compound  case  method  remark  result
a-HfO2 (6.7 OH/nm²)  reaction O-H* + HfCl4 → O-HfCl3* + HCl at a full inhibitor layer of CF3C2H4SH (bound by CF3C2H4SH + OH* → C3H4SF3* + H2O; 3.3 per nm²), less one molecule per cell,, 10 Pa gas pressure, 1.19 nm² cell  transition-state theory on r2SCAN+rVV10  not checked against measurements; one patch of a glass that a learned potential made; with estimated vibrations  Arrhenius activation energy E_a with the adsorbed state as initial state, T = 250 °C 0.87 eV; log10 of the prefactor of the reaction from the adsorbed state in s⁻¹ at 250 °C 13.1; log10 k_fwd (k_fwd in s⁻¹, adsorbed reactant) at 250 °C 4.7; decadic logarithm of the reverse reaction rate constant, k in s⁻¹, at 250 °C 11.4; Arrhenius desorption energy E_des of the gaseous product, T = 250 °C 0.24 eV; log10 of the pre-exponential factor for product desorption in s⁻¹ at 250 °C 14.2
methylated amorphous SiO2 (a model of SiOCH), with 2.8 Si-CH3 and 1.4 OH per nm², carrying the product of O-H* + Mo(C6H6)2 → O-Mo(C6H6)(C6H6·H)*  reaction Mo(C6H6)(C6H6·H)* + H2 → Mo(C6H6·H)(H2)* + C6H6 (with the co-reactant's H-H bond parted), 10 Pa gas pressure, 1.45 nm² cell  transition-state theory on optB88-vdW//r2SCAN+rVV10  not checked against measurements; a lower path may exist; one patch of a glass that a learned potential made; the slab may have a lower form  Arrhenius activation energy E_a with the adsorbed state as initial state, T = 250 °C 0.78 eV; log10 k_fwd (k_fwd in s⁻¹, adsorbed reactant) at 250 °C 3.7; log10 of the reaction probability per impingement at T = 250 °C -8.9